Simulation summary

CaAgAs [Pnma], (410) surface
functional: DFT (r2SCAN)
surface energy: 0.7 J/m^2